DFT results

crystal  symmetry  system  functional  remark  result
SrScAgTe3  Cmcm  -  r2SCANh  -  median energy of the optical transitions 4.487 eV
BaAuGa2  -  slab model of the (001) surface, thickness t ≈ 14 Å (ordered-cell indices), Al substitution at the outermost Ga sites  PBEsol  -  density of states within about 0.2 eV of the Fermi level 0.579 states/eV per atom
TiNb2Ru3  P-3m1  (10-10) surface, 7.6 Å thin film  r2SCAN+SOC  -  work function 3.86 eV
Tl5HgNb2S8  C2  dopant pair: middle  HSE06  doubtful: it includes the strain energy of another functional's geometry  interaction energy of the pair (negative for attraction) -0.950 eV
Sr2PdAl  R3m  (11-20) surface, 17.4 Å film  BLYP  -  work function 2.62 eV
V2Ru  Cmcm  -  MS1  doubtful: it includes the strain energy of another functional's geometry  energy of formation -0.40 eV/atom
Ag4Sn2Se5  P-1  substitutional phosphorus impurity at the selenium site (P_Se) (next to 6 Sn), 1 out of 15  r2SCAN  -  lattice constant a 4.155 Å; lattice constant b 4.147 Å; lattice constant c 18.42 Å; mean distance from the doped site to its 6 nearest neighbours 2.832 Å; change in volume per atom -1.859 %
Li2PbMnCl6  R-3  -  BEEF-vdW  -  volume 25.0 Å³/atom
L21 Ni2CuSb  -  neutral nickel vacancy (V_Ni), relative to the pure elements, supercell of 32 atoms  LDA  doubtful: it includes the strain energy of another functional's geometry  defect formation energy 0.24 eV
TiIr5  Cmmm  (010) surface, 11.6 Å thin film  HISS  -  calculated band gap 0.00 eV
MnCoGe  P63/mmc  substitutional tungsten impurity at the germanium site (W_Ge), 1 out of 12  HSE06  doubtful: it includes the strain energy of another functional's geometry  substitution energy 3.74 eV
Sr3Ir4Sn4  I-42m  neutral interstitial hydrogen (H_i), relative to the pure elements, supercell of 33 atoms  r2SCAN  -  defect formation energy -0.10 eV
La2AgIn3  P3m1  (11-20) surface, 7.3 Å film  r2SCAN  -  density of states within about 0.2 eV of the Fermi level 0.869 states/eV per atom
HfPd3  -  slab model of the (0001) surface, approximately 12 Å thick, with Ni on the outermost Pd sites  PBEsol  -  mean distance to the nearest neighbour 2.632 Å; height between the outermost atoms 8.781 Å; distance from a replaced site to the nearest atom of the rest of the film 2.519 Å
KInTe2  I4/mcm  neutral potassium vacancy (V_K), 32-site supercell  PBEsol  -  calculated widest gap near the Fermi level 0.928 eV; calculated gap between filled and empty levels 0.000 eV
Zr5RuCo4  P4/mmm  -  MACE-MPA-0 (machine-learned potential)  -  volume 16.6 Å³/atom